First-principles data

Within DFT (r2SCAN), monoclinic SrMg2In3Pd2 [Cm, monoclinic] is found to have a Mg–neighbour distance averaged over the 2 closest atoms of 2.653 angstrom and an In–neighbour distance averaged over the 2 closest atoms of 2.780 angstrom.
Within hybrid DFT (HSE06), trigonal LaAl2Si2 [P-3m1, trigonal] (under biaxial strain of +2% in the (0001) plane) (remark: without LO-TO splitting) is found to have a highest Γ-point phonon frequency of 355 cm⁻¹.
Within r2SCANh, Ga3P2As [C222] is found to have a volume per atom of 20.9 A^3/atom.
monoclinic Sr2H4SeS3 [Cm, monoclinic] was studied in HSE06+D3(BJ), where its ΔEf equals -1.06 eV/atom.
monoclinic HfTiRuPtSb2 [Cc, monoclinic] (uniaxial strain ∥ [010]: +1.6%) was studied in hybrid DFT (HSE06), where its theoretical Eg^dir equals 1.632 eV.
Within r2SCAN+SOC, trigonal MoNbCSn [P-3m1, trigonal] is found to have a theoretical bandgap of 0.00 eV.
Ta2WMo3 [Amm2] was studied in DFT (PBEsol), where its volume per atom equals 16.1 A^3/atom.
tetragonal ZrMn2As2 [I4/mmm, tetragonal] was studied in DFT (LDA), where its total magnetic moment per atom equals 0.96 Bohr magnetons per atom.
tetragonal Sr4CaS5 [I4/mmm, tetragonal] was studied in WC, where its hole effective mass mh* harmonically averaged over directions equals 0.484 m_0.
PtIn2 [Fm-3m] (-1.2% biaxial strain in the (111) plane) was studied in DFT (r2SCAN), where its DOS near EF (about ±0.2 eV) equals 0.361 states/eV per atom, its mean Fermi speed equals 11.89 10⁵ m/s, its strain energy equals 3.073 meV atom⁻¹ and its mean biaxial stress (tension positive) equals -1.726 GPa.
Within DFT (LDA), monoclinic GaAlNP [Cc, monoclinic] is found to have a ΔEf of -0.74 eV/atom.
Ca5S4Se [I4/mmm] was studied in DFT (r2SCAN), where its hole effective mass mh* harmonically averaged over directions equals 0.512 m_0, its polycrystalline shear modulus in the Voigt-Reuss-Hill approximation equals 41.44 GPa, its polycrystalline Young's modulus (Hill) equals 100.8 GPa, its c11 equals 111.7 GPa and its c12 equals 42.79 GPa.
Within DFT (r2SCAN), ZrV4Mo3 [P4/mmm] (remark: doubtful) is found to have a resistivity ρ at 300 K of 33.6 μΩ-cm.
tetragonal AgPt2Zn [I-4m2, tetragonal] was studied in rev-vdW-DF2, where its volume per atom equals 15.5 A^3/atom.
TaV3P2 [I4mm] was studied in DFT (PBEsol), where its DOS near EF (about ±0.2 eV) equals 0.810 states/eV per atom, its c11 equals 245.6 GPa, its c12 equals 248.9 GPa, its c13 equals 159.6 GPa, its c33 equals 431.6 GPa and its c44 equals 113.4 GPa.
tetragonal Cs2YbCl4 [I4/mmm, tetragonal] (pressure: 1.5 GPa) was studied in DFT (r2SCAN), where its lowest zone-center optical phonon frequency (negative if imaginary) equals 43.55 cm⁻¹.